Calculated properties

Co14AgRh [Cm] by DFT-PBEsol → D_calc 9.742 g/cc, ⟨dNN⟩ 2.431 Å, cell length a 5.016 Å, cell length b 16.16 Å, lattice parameter c 5.011 Å, interaxial angle β in the conventional cell 119.6 °
O11Ta2W2 [R-3m], substitutional Zr on the Ta site, 1 in every 4 substituted by rVV10 → total spin magnetic moment of the cell 1 μB, largest on-site spin moment 0.225 μB